First-principles data

V-doped 2H-WS2 (P63/mmc) with 2% of W sites substituted (3.7×10²⁰ cm⁻³) (layered crystal in bulk form, neutral dopant superlattice, r2SCAN+rVV10 cell parameters of the undoped host, SOC excluded) was studied in LAK on r2SCAN+rVV10 geometries (remark: not checked against measurements), where its ratio of free-hole concentration to dopant concentration equals 1.
Ge (Fd-3m) with In on 1.85% of the Ge sites (8.1×10²⁰ cm⁻³) (periodic array of neutral dopants, at the undoped r2SCAN lattice, no spin-orbit coupling, conduction band edge taken at L) was studied in TASK on r2SCAN geometries (remark: not checked against measurements), where its ratio of free-hole concentration to dopant concentration equals 1.
Within LAK on r2SCAN+rVV10 geometries, V-doped 2H-WS2 (P63/mmc) with 4.17% of W sites substituted (7.7×10²⁰ cm⁻³) (layered crystal in bulk form, neutral dopant superlattice, r2SCAN+rVV10 cell parameters of the undoped host, SOC excluded) (remark: not checked against measurements) is found to have a ratio of free-hole concentration to dopant concentration of 1.
Within r2SCAN meta-GGA, Si3Ge (space group P-4m2) in which B replaces 1.56% of the Ge atoms (1.9×10²⁰ cm⁻³) (ordered alloy supercell, periodic charge-neutral doping, pristine r2SCAN lattice constants, SOC not included) (remark: not checked against measurements) is found to have a ratio of free-hole concentration to dopant concentration of 1.
InAs (F-43m) with Be on 3.12% of the In sites (5.6×10²⁰ cm⁻³) (periodic array of neutral dopants, at the undoped r2SCAN+rVV10 lattice, no spin-orbit coupling) was studied in HSE06 on r2SCAN geometries (remark: not checked against measurements), where its ratio of free-hole concentration to dopant concentration equals 1 and its calculated intrinsic band gap of the host material equals 0.381 eV.
Within LAK on r2SCAN geometries, Ga-site-doped GaAs (F-43m) with 8.1×10²⁰ Mg atoms per cm³ (3.7% of that sublattice) (periodically repeated neutral dopants, lattice constants fixed at the undoped r2SCAN values, no SOC) (remark: not checked against measurements) is found to have a ratio of free-hole concentration to dopant concentration of 1.
Within TASK on r2SCAN geometries, SiGe (F-43m) with Al on 0.926% of the Ge sites (2.2×10²⁰ cm⁻³) (ordered alloy, periodic array of neutral dopants, at the undoped r2SCAN lattice, no spin-orbit coupling) (remark: not checked against measurements) is found to have a ratio of free-hole concentration to dopant concentration of 1.
the 2H polytype of MoS2 (P63/mmc) with vanadium replacing 12.5% of the molybdenum (2.3×10²¹ dopant atoms per cm³) (layered crystal in bulk form, neutral dopant superlattice, r2SCAN+rVV10 cell parameters of the undoped host, SOC excluded) was studied in TASK on r2SCAN+rVV10 geometries (remark: not checked against measurements), where its ratio of free-hole concentration to dopant concentration equals 1.